Simulation summary

Task: estimate the HSE06+D3 result for BSCl (P21/m).
Answer: volumetric mass density 2.175 g/cc, average nearest-neighbor distance ⟨d_NN⟩ 1.828 Å, lattice parameter a 5.549 Å, b-axis length 3.140 Å, unit-cell edge length c 6.880 Å and cell angle beta (conventional cell) 93.86 °

Q: What does r2SCAN+rVV10 give for InGaS2 (Cm, no. 8)?
A: The electron effective mass is 0.30 m_e.

Task: estimate the HSE06 result for Ga2BAlN3P (Pm).
Answer: volume 11.4 Å³/atom

Q: What does HSE12s give for AgNi7 (P4/mmm, no. 123) (on the lattice of AgCu7)?
A: The electronic density of states near the Fermi level (within about 0.2 eV) is 0.383 states/eV per atom, the degree of spin polarisation around E_F is -43.90 % and the maximum local spin moment is 1.210 μ_B.

Q: What does BLYP give for CaCu2Sn2 (C2/m, no. 12) (-1.5% uniaxial strain along [001])?
A: The electronic density of states near the Fermi level (within about 0.2 eV) is 0.435 states/eV per atom.

Q: What does BEEF-vdW give for La2ZrTaGe2 (Immm, no. 71)?
A: The formation energy per atom is -0.54 eV per atom.

Task: estimate the SCAN result for GeSc2SeTe3 (R3m, no. 160) (remark: doubtful: it includes the strain energy of another functional's geometry).
Answer: formation energy per atom -1.04 eV per atom

Q: What does PBEsol give for CuScCl4 (I-4) (on the lattice of CuInCl4)?
A: The softest optical mode frequency at q = 0 (negative if unstable) is 52.28 cm⁻¹, the mean electronic dielectric constant ε_∞ is 3.609, the n_avg (long-wavelength limit, mean over directions) is 1.900 and the birefringence (n_e − n_o) is 0.146.

Task: estimate the PBEsol result for Zr3BN (R-3, no. 148).
Answer: electronic density of states near the Fermi level (within about 0.2 eV) 0.681 states/eV per atom, G_H 64.47 GPa, isotropic Young's modulus in the Voigt–Reuss–Hill (VRH) scheme 171.9 GPa, stiffness matrix element C11 253.1 GPa, stiffness matrix element C12 137.3 GPa and stiffness matrix element C13 121.5 GPa

Task: estimate the rev-vdW-DF2 result for HfZr2S6 (P-31m, no. 162).
Answer: average lattice thermal conductivity at 300 K 7.697 W m-1 K-1, in-plane (⊥ c) lattice thermal conductivity at 300 K 10.47 W m-1 K-1, κ_ph ∥ c at 300 K 2.151 W m-1 K-1 and mean phonon thermal conductivity κ_ph at 300 K, excluding phonon-isotope scattering 7.758 W m-1 K-1

Q: What does GFN1-xTB (tight binding) give for TiNbSe4 (P2/m, no. 10) (remark: doubtful: it relaxed to a cell whose proportions differ from the given one's by over 8%)?
A: The softest optical mode frequency at q = 0 (negative if unstable) is 64.12 cm⁻¹.

Q: What does HSE06 give for SnGe3Si6 (I-4m2, no. 119) (-3% uniaxial strain along [110], other dimensions held)?
A: The calculated smallest direct gap is 0.759 eV, the strain energy per atom is 9.044 meV per atom and the uniaxial stress σ (positive in tension) is -4.402 GPa.